Computed values

ScAlB4 (space group Pmmm); SCAN (remark: doubtful: it includes the strain energy of another functional's geometry); mixing energy relative to ScB2 and AlB2 in the P6/mmm structure -11.99 meV/atom